Calculated properties

Q: What does DFT (r2SCAN) give for the (O_i + H_i) complex in monoclinic hafnium oxide (charge +1, on the O site with 3 Hf at 2.04 to 2.14 Å, atom: Hf with 8 O at 2.05 to 2.30 Å, 2.1 Å from the defect)?
A: The Hf Bader charge q (ground state) is 2.65 e and the shift in the QTAIM atomic charge of Hf from its value in the defect-free crystal is 0.00 e.